DFT results

Formula, Symmetry, Case, Theory, Remark, E_f [eV per atom]
NbMoNi₆, P6̄m2, 1/1 superlattice, HSE06, doubtful: it includes the strain energy of another functional's geometry, -0.04
Ag₂Au, P3̄m1, -, RPA@r²SCAN, -, -0.02
Sr₂MgH₆, P3̄m1, -, LDA, -, -0.60
CdZn₂BiSb, P3̄m1, 2/2 superlattice, r²SCAN, -, 0.04
RbBaP, F-43m, -, r²SCAN, -, -0.80
BaCaCuZn₄Ge₃, Pmm2, 1/1 superlattice, LDA, -, -0.35
Hf₂Zr₂C₃S, Cmmm, 1/1 superlattice, SevenNet-0 (machine-learned potential), -, -1.12
Zr₆CN, P312, -, PET-OMAD-S (machine-learned potential), -, -0.76